Calculated properties

| Compound | Space group | Case | Functional | Remark | Result | experimental value |
|---|---|---|---|---|---|---|
| SrMg2H6 | P4/mmm | - | MACE-MPA-0 (machine-learned potential) | - | average volume per atom 13.1 Å³ per atom | - |
| MgYRh4 | F-43m | - | optB88-vdW | - | density of states within about 0.2 eV of the Fermi energy 0.790 states/eV per atom | - |
| V2MoRu | No. 225 | - | DFT-r2SCAN | doubtful | mean Fermi speed 3.186 10⁵ m/s | - |
| Te2SeSO8 | No. 8 | biaxially strained by +1% in the (010) plane | DFT-HSE06 | - | calculated band gap Eg 4.21 eV | - |
| ordered KLiSe0.5Te0.5 | No. 99 | - | DFT (LDA) | - | softest optical mode frequency at q = 0 (negative if unstable) 81.57 cm^-1; mean electronic dielectric constant ε∞ 4.465; n∞ (orientational average) 2.113; signed birefringence (nε − nω) -0.064 | - |
| HfSiC2 | No. 186 | - | DFT-PBEsol | doubtful | low-frequency dielectric constant 19.0 | - |
| HfTi5C3 | No. 157 | - | PET-OMAD-S (machine-learned potential) | - | bulk elastic modulus 138 GPa | - |
| RbFeO6Cl | No. 149 | - | PBEsol+U+SOC | doubtful: the run may have ended in a false, metastable or unconverged electronic or spin state | largest single-site spin moment (m_max) 2.218 μ_B; maximum on-site orbital magnetic moment (absolute value) 0.660 μ_B | - |
| ordered YCoSi0.5Ge0.5 | No. 74 | - | PET-OMat-S (machine-learned potential) | - | Hill shear modulus 52.61 GPa; VRH Young's modulus 131.3 GPa; highest Gamma-point phonon wavenumber of the calculated cell 354.1 cm^-1; mixing energy relative to YCoSi and YCoGe in the P4/nmm structure 1.405 meV per atom; polycrystalline Poisson's ratio ν (Hill average) 0.248; polycrystalline longitudinal elastic wave velocity vl 5.054 km/s | - |
| CaMgS2 | No. 123 | - | DSH | - | calculated direct band gap 3.830 eV | - |
| 2H-niobium disulfide | No. 194 | biaxially strained by -2.4% in the (0001) plane | HSE06+D3(BJ) | - | softest optical mode frequency at q = 0 (negative if unstable) 45.55 cm^-1 | - |
| TiVS4 | No. 10 | - | rVV10 | - | average volume per atom 18.6 Å³ per atom | - |
| InSnAs | No. 216 | - | DFT-r2SCAN | - | heat of formation 0.25 eV per atom | - |
| cubic strontium chloride | - | - | DFT-r2SCAN | - | unit cell dimension a 6.993 Å; density ρ 3.078 g/cm^3; average distance from each atom to its closest neighbor 3.028 Å; average distance d_avg from Cl to the 4 nearest atoms 3.028 Å | a = 6.977 Å (fluorite type), density 3.05 g/cm³ (cubic) |
| Sr2CN2F2 | P-3m1 | -0.5% uniaxial strain along [1-100] | HISS | - | softest optical mode frequency at q = 0 (negative if unstable) 74.24 cm^-1 | - |
| Cd5S2Se3 | R3m | - | Stillinger-Weber (force field) | - | softest optical mode frequency at q = 0 (negative if unstable) 44.49 cm^-1 | - |
| SrMgS2 | P4/mmm | - | DFT-HSE06 | - | heat of formation -1.76 eV per atom | - |
| NaCl-type hafnium carbide | - | biaxially strained by +3% in the (111) plane, cell otherwise fixed | DFT-r2SCAN | - | density of states within about 0.2 eV of the Fermi energy 0.126 states/eV per atom; elastic strain energy 40.73 meV per atom; average in-plane stress (σxx + σyy)/2 (tensile > 0) 16.32 GPa | - |
| B4PAs2Sb | R3m | -0.5% biaxial strain in the (11-20) plane | DFT-r2SCAN | - | softest optical mode frequency at q = 0 (negative if unstable) 94.45 cm^-1 | - |
| SrSnS3 | No. 62 | at the lattice parameters of CaSnS3 | DFT-PBEsol | - | softest optical mode frequency at q = 0 (negative if unstable) 51.67 cm^-1 | - |
| Hf4N2AsTe | No. 187 | at the lattice parameters of Hf4C2AsTe | DFT-r2SCAN | - | phonon contribution to the basal-plane electrical resistivity at 300 K 62.71 μΩ-cm; phonon contribution to the c-axis resistivity at 300 K 47.69 μΩ-cm; λep 0.730; electronic mean free path at T = 300 K 3.328 nm | - |
| LaPt | No. 63 | - | OFR2 | doubtful: it includes the strain energy of another functional's geometry | heat of formation -1.22 eV per atom | formation enthalpy -199 kJ/mol, or -1.03 eV/atom (298 K, high temperature calorimetry) |
| InAu2AsSe4 | No. 1 | - | DFT-HSE06 | - | calculated direct band gap 1.477 eV | - |
| MoSi2-type Ti2Pd | - | - | DFT-r2SCAN | - | electron-phonon resistivity at 300 K 15.5 μΩ-cm | - |
| Y4S3O4 | Amm2 | - | DFT-PBEsol | - | hole conductivity effective mass (directional harmonic mean) 0.871 m_0; Hill shear modulus 48.23 GPa; VRH Young's modulus 125.1 GPa; polycrystalline Poisson's ratio ν (Hill average) 0.297; polycrystalline longitudinal elastic wave velocity vl 5.935 km/s | - |
| PdIn2F6 | No. 225 | - | DFT-PBEsol | doubtful: two programs disagree under PBEsol | calculated direct band gap 0.726 eV | - |
| TiSnPtS6 | No. 146 | at 4 GPa | rVV10 | without LO-TO splitting | maximum zone-center phonon frequency (no LO-TO splitting) 324 cm^-1 | - |
| NaAlI4 (sodium tetraiodoaluminate) | No. 82 | - | mBJ | doubtful | hole conductivity effective mass (directional harmonic mean) 2.946 m_0 | - |
| InSnF5 | No. 71 | biaxially strained by +1.5% in the (001) plane | BEEF-vdW | - | average volume per atom 22.7 Å³ per atom | - |
| BaSrAgAuO4 | P-1 | - | DFT-r2SCAN | doubtful | mean electronic dielectric constant ε∞ 7.172; n∞ (orientational average) 2.678 | - |
| NbIrPb | F-43m | - | DFT-PBEsol | - | bulk elastic modulus 175 GPa | - |
| AgB | R-3m | - | DFT-PBEsol | - | density of states within about 0.2 eV of the Fermi energy 0.280 states/eV per atom; direction-averaged ωp 6.794 eV; intraband plasma energy for polarisation parallel to the basal plane 7.251 eV; c-axis unscreened plasma energy 5.774 eV; direction-averaged resistivity scaling figure of merit (ρ0λ) 9.787 10⁻¹⁶ Ω m²; ab-plane ρ × λ 8.091 10⁻¹⁶ Ω m² | - |